Calculated properties

Compound; System; Method; Remark; Result
hydroxyl-covered monoclinic HfO2(-111) with OH densities of 2.3 nm⁻² (terminal) and 2.3 nm⁻² (bridging); "O atom (in C6H18HfN3O3; bonded to C, O and Hf) of the adsorbed product of the step O-Hf(NMe2)3* + O3 → O-Hf(NMe2)2(NMeCH2-OOOH)* (earlier: Hf(NMe2)4 binds at O-H and loses NMe2 as HNMe2), adsorbate coverage of 0.76 per nm²"; HSE06 ΔSCF on r²SCAN+rVV10 geometries; "not checked against measurements; the product may have lower forms; less sure, as electrons probably drifted into a level that the hole pulls down"; O 1s BE shift (reference: O attached to O in O3 vapor) -3.13 eV
(0001) surface of fluorinated α-Al2O3, 15.3 F atoms/nm²; ligand transfer F* + Hacac → acac* + HF, which hands acac to a top Al atom (originally bonded to 3 O and 3 F), A = 1.37 nm² per surface cell; r²SCAN+rVV10; "a surface atom is also pulled from its site; the product has a lower form"; d(O–Al) of the new bond in the product 1.91 Å
CF2C(O)O(a) → CFC(O)O(a) + F(a) on the Cu(111) facet; -; rev-vdW-DF2; -; "length of the breaking C-F bond in the transition state 2.15 Å; ν_imag of the transition state (magnitude, slab frozen) 194 cm-1; q_ads(TS), net Bader charge -1.29 e; zero-point energy contribution to the forward activation barrier -0.06 eV"
reaction SiH3Cl* → SiH3* + Cl* on Si-terminated NiSi2(111) precovered with 3.3 (EtCp) per nm²; lateral cell area: 1.54 nm²; harmonic transition-state theory on RPBE//rev-vdW-DF2; "the layer rearranges into a lower form than its reference; the layer has a lower arrangement that the search missed; the barrier may be too high, as the path starts above the reactants' lowest state; the surface itself rearranges; the search may have missed a lower arrangement of the layer"; log10 of the site-normalized backward rate constant in s⁻¹ at unit coverages, 300 °C 2.3
gaseous Zr(SiH3)Cl3; -; PBE0-D3(BJ); -; "dipole moment 0.52 D; HOMO level -7.69 eV; computed HOMO–LUMO gap 4.84 eV; zero point energy 71.8 kJ/mol; S°(298 K) 406 J/(mol K); harmonic frequency of the mode with the highest IR intensity 827 cm-1"
bare Ru(0001); "reaction Ru(cymene)(chd) → C16H21Ru* + H* (by C-H scission; Ru(cymene)(chd) = (1,3-cyclohexadiene)(p-cymene)ruthenium), 1.01 nm² cell"; rev-vdW-DF2//r²SCAN+rVV10; "r2SCAN+rVV10 missed its lab check on barriers; a higher saddle may lie on the way; crowded by its periodic images"; transition-state energy referenced to the reactants at infinite separation -1.83 eV
gaseous Si(CF3)Cl3; name: trichloro(trifluoromethyl)silane; ωB97M-V//ωB97X-D3(BJ); -; "Cl(3p) character of the attached electron's orbital at the anion's equilibrium geometry 38 %; Si(3p) character of the attached electron's orbital at the anion's equilibrium geometry 28 %; Si(3s) character of the attached electron's orbital at the anion's equilibrium geometry 27 %; added-electron orbital character not attributable to occupied free-atom shells (geometry-optimized anion) 5 %; rms radius of the added electron's orbital at the anion equilibrium geometry 2.0 Å"
Mo_5/O-TiN(111) (full O layer on the next N sites); unreacted with the surface; RPBE; "the same calculation in r2SCAN+rVV10 missed its lab check; an idealized termination"; energy of the heaped or upright form less the flat-lying form -0.91 eV
gaseous IrCl3(NH2)⁻; triplet, anion of: amidotrichloroiridium; B2GP-PLYP-D3(BJ)//ωB97X-D3(BJ); a ground state's spin is unsure; electronic energy difference (singlet minus triplet) -0.02 eV
the gas-phase dissociative ionization e⁻ + GeMe3(Me-amd) → GeMe3 + Me-amd⁺ (rearranged) + 2 e⁻; Me-amd: N,N'-dimethylacetamidinato; B2GP-PLYP-D3(BJ)//ωB97X-D3(BJ); not checked against measurements; Eth (thermochemical, 0 K) 11.64 eV
Ni(CO) adsorbed on NiSi(111) exposing both Ni and Si atoms; -; optB88-vdW//rev-vdW-DF2; the same calculation in rev-vdW-DF2 missed its lab check; formation energy w.r.t. Ni(s) + CH4(g) + H2O(g) + H2(g) 0.34 eV
aqueous-phase silicon–germanium bond oxidation of Si(GeH3)(OH)2-GeH3 (a model cluster for SiGe) with H2O2 as the oxidant and F⁻ present; microsolvated by 3 additional waters, 1 M etchant with its components preassociated, oxidation via a stepwise route; ωB97M-V/SMD//B3LYP-D4; "this method missed its lab check; ωB97M-V's barriers for Ge and SiGe are far above those from measured etch rates"; "overall free-energy barrier ΔG‡ (25 °C, largest climb from the reactants or any earlier minimum) 51.0 kJ/mol; log10(k_Eyring/s⁻¹) per bond at 25 °C with 1 mol/L pre-associated etchant 3.9"
Ru monomer on W(110) with a quarter of the first-layer atoms replaced by Pb; -; r²SCAN+rVV10; "the adatom is metastable, as it's lower once it enters or rearranges the surface; the added element's arrangement is assumed"; energy change on exchange with a top-layer atom -1.709 eV
gas-phase reaction Al(CH3)3 + cyclo[CH2SiH2CH2SiH2] → Al(CH2SiH2CH2SiH2CH3)(CH3)2; "second reactant: a molecular model of a carbosilane ring of two Si; surface modeled: a low-k organosilicate"; ωB97X-D3(BJ); the new group bends back onto the metal, which a surface may not allow; "q(Al) (Hirshfeld, product) 0.48 e; Hirshfeld charge q(Si) at the product's reaction site 0.38 e"
amorphous InGaZnO4 cooled from the melt at 270 K/ps; metal with a share of the trapped electrons at an O vacancy (charge 0); HSE06 on r²SCAN geometries; "such values missed their lab check, which had only other elements; a learned potential made the glass; some sites aren't minima in HSE06; some sites include a lasting rearrangement of the glass"; unsigned ¹¹⁵In QCC (C_Q), avg. of the 7 sites with In–O CN of 5 246 MHz
defect of charge +2 consisting of holes self-trapped as a peroxide in an amorphous oxide of indium, gallium and zinc in the atomic ratio 10:1:1; on atoms within a few Å of an O site at the top of the valence band, originally bonded to Ga at 1.90 Å, Zn at 2.07 Å, In at 2.20 Å, In at 2.27 Å; r²SCAN; "a learned potential made the glass; not checked against measurements, and a related check on crystals missed; a single hole may be bound too weakly; one site in one model"; effective two-electron correlation energy (U_eff) -0.10 eV